r2SCAN+U and HSE06 gives AgCoF3 (P-1) a wavenumber ν̃ of the most intense IR line of 369 cm⁻¹, a highest infrared intensity among the vibrational modes of 277 km/mol, a total IR intensity of 1001 km/mol and a maximum polar LO phonon wavenumber of 472 cm⁻¹. DFT (r2SCAN) predicts that CaCu2SnS4 (I-42m) has a wavenumber ν̃ of the most intense IR line of 220 cm⁻¹, a highest infrared intensity among the vibrational modes of 511 km/mol, a total IR intensity of 1934 km/mol and a maximum polar LO phonon wavenumber of 365 cm⁻¹. r2SCAN+rVV10 predicts that Ga4MgMnSe8 (P-4, no. 81) (evaluated at temperature T = 600 K) has a κL along a in a single 100 nm grain of 1.7 W/(m·K), a phonon thermal conductivity in the b direction inside one 100 nm grain of 1.7 W/(m·K) and a lattice contribution to the thermal conductivity along c within one grain of size 100 nm of 2.3 W/(m·K). r2SCAN+rVV10 gives BaS4SrTi (P2_1/m, no. 11) a volume of 26.7 Å^3/atom. r2SCAN+rVV10 predicts that Cl5K2Pr (Pnma, no. 62) (remark: 4f levels left out) has a formation energy relative to the convex hull of 0.0 meV atom⁻¹ and a density ρ of 3.03 g/cm^3. HSE06+SOC predicts that hole carriers in TlSe-type In0.5Ga0.5Te has a Seebeck coefficient at room temperature and a carrier concentration of 1e+18 cm⁻³ of 77 μV/K, a Seebeck coefficient at room temperature and a carrier concentration of 1e+19 cm⁻³ of 147 μV/K and a Seebeck coefficient at room temperature and a carrier concentration of 1e+20 cm⁻³ of 67 μV/K. hybrid DFT (HSE06) gives O3SiZn (Ibam, no. 72) a high-frequency dielectric constant of 2.70, a refractive index n of 1.64, a birefringence δ of 0.080, a below-bandgap Fresnel reflectance of 0.059 and an αel of 5.33 Å³ per formula unit. Experiment gives O3SiZn (amorphous) a refractive index of 1.65 (at 589 nm). DFT (r2SCAN) gives ordered Hf0.25Ti0.75N (Cmmm, no. 65) a percentage lattice strain Δa/a at 1% volume dilatation of 0.33, a per cent change in b-axis length for a unit-cell volume change of 1 per cent of 0.32 and a percentage change in lattice constant c for a volume change of 1% of 0.34.